Calculated properties

Task: estimate the PET-OMat-S (machine-learned potential) result for BiMnO3 in R3c.
Answer: cell volume per atom 12.9 A^3/atom

Task: estimate the GGA-PBEsol result for the (110) surface of TiS2 in I-42d (7.6 Å film).
Answer: E_vac − E_CBM 5.50 eV

Task: estimate the GGA-PBE result for a freestanding sheet of Ge2PBr.
Answer: E_vac − E_CBM 4.34 eV

Task: estimate the DFT-LDA result for a titanium-on-hafnium substitution (site 1 of 3) in Hf3TaNb2N6 in P3m1, no. 156 (1 in 12).
Answer: energy of substitution -0.02 eV

Task: estimate the r2SCAN meta-GGA result for Pb2ZrTiO6 in P4/mmm, no. 123.
Answer: Hill shear modulus 94.65 GPa, isotropic Young's modulus in the Voigt–Reuss–Hill (VRH) scheme 242.2 GPa, C11 309.1 GPa, C12 136.5 GPa, C13 107.5 GPa and C33 326.5 GPa
Measurements on PbZr0.5Ti0.5O3 (alloy) find a shear modulus of 30 GPa (ceramic, sample possibly porous).

Task: estimate the GGA-PBE result for MnP-type CoP (remark: doubtful: it includes the strain energy of another functional's geometry).
Answer: E_form -0.59 eV/atom
When CoP (Pnma) is measured, the formation enthalpy is -125.5 kJ/mol, or -0.6504 eV/atom (rhomb, 298 K).

Q: What does GGA-PBE give for a sulfur-on-chlorine substitution in CaHCl in P6_3/mmc, no. 194 (1 in 8) (remark: doubtful: the moment doesn't fit the electron count, so bands are partly filled on this k-mesh)?
A: The M_tot per cell is 0.772 Bohr magnetons and the maximum atom-resolved spin moment is 0.139 Bohr magnetons.

Q: What does optB88-vdW give for a (001) film of SrS (about 9 Å thick)?
A: The calculated Eg (direct) is 2.548 eV.

Q: What does GGA-PBE give for ordered Hg0.5Zn0.5O in Cmmm, no. 65?
A: The cell volume per atom is 15.9 A^3/atom.

Task: estimate the GGA-PBEsol result for the (111) surface of Cu2O in Pn-3m, no. 224 (4.9 Å film).
Answer: E_vac − E_CBM 4.44 eV
Experiment gives Cu2O (cuprite, Pn-3m) an electron affinity of 3.1 eV (300 K, approximate).

Q: What does GGA-PBE give for the (110) surface of SiO2 in I-4 (6.3 Å film)?
A: The ionisation energy is 8.13 eV.
As measured, SiO2 (amorphous) has an ionisation energy of 9.4 eV.

Q: What does PBE+D3(BJ) give for a sheet of AlGaCl6 in C2 (2 layers)?
A: The E_vac − E_CBM is 3.98 eV.

Task: estimate the r2SCAN meta-GGA result for the neutral tungsten vacancy in TaWS3Se in P3m1, no. 156 (24-atom cell).
Answer: D(E) averaged from about 0.4 eV below to about 0.4 eV above EF 0.576 states/eV per atom

Q: What does PET-OMAD-S (machine-learned potential) give for the (10-10) surface of TaGeC2 in P63mc (14.1 Å film)?
A: The surface energy σ is 1.75 J/m².

Q: What does PET-OMAD-S+D3(BJ) (machine-learned potential) give for zincblende AlSb?
A: The polycrystalline P-wave velocity is 4.700 km s⁻¹, the transverse acoustic velocity vT in polycrystalline form is 2.626 km s⁻¹ and the elastic Debye temperature θD is 286.0 K.
Measurements on AlSb (F-43m) find a longitudinal speed of sound of 4.91 km/s, a transverse speed of sound of 2.84 km/s and a Debye temperature of 294 K.

Task: estimate the GGA-PBEsol result for C substituting for B (site 1 of 2) in Rh6B2Sn5 in P-62m (1 in 4).
Answer: D(E) averaged from about 0.4 eV below to about 0.4 eV above EF 0.323 states/eV per atom

Task: estimate the LAK result for a (110) slab of HgSe (about 9 Å thick, with S for the outermost Se).
Answer: E_vac − E_CBM 4.85 eV

Q: What does GGA-PBEsol give for neutral interstitial platinum in Pt3Ga7 in Im-3m, no. 229 (40-atom cell)?
A: The D(E) averaged from about 0.4 eV below to about 0.4 eV above EF is 0.263 states/eV per atom.

Q: What does PBE+D3(BJ) give for a freestanding sheet of ordered Ta0.5Nb0.5S2 in Cm, no. 8 (2 layers)?
A: The work function is 6.02 eV.

Q: What does PBE+D3(BJ) give for Pt4Se4TeS3 in P3m1, no. 156?
A: The crystallographic density Dx is 9.344 g/cm³, the mean nearest-neighbour distance is 2.469 Å, the unit-cell parameter a is 7.461 Å, the cell parameter along the c axis is 4.866 Å, the Te–neighbour distance averaged over the 3 closest atoms is 2.652 Å and the S–neighbour distance averaged over the 3 closest atoms is 2.425 Å.

Q: What does MACE-MPA-0 (machine-learned potential) give for Ni2Cu5 in C2/m?
A: The cell volume per atom is 11.7 A^3/atom.

Q: What does SevenNet-l3i5 (machine-learned potential) give for a silicon-on-arsenic substitution (site 5 of 5) in Ga2Al4PAs5 in P3m1, no. 156 (1 in 15)?
A: The energy of substitution is 1.80 eV.

Q: What does PET-OMAD-S (machine-learned potential) give for Y2Al3In3N8 in Cmm2, no. 35?
A: The B0 is 145 GPa.

Q: What does optB88-vdW give for NaLiTaNbO6 in R3, no. 146 (remark: doubtful: it includes the strain energy of another functional's geometry)?
A: The ΔE_mix vs. R3 NaLiNb2O6 and R3 NaLiTa2O6 is 2.590 meV/atom.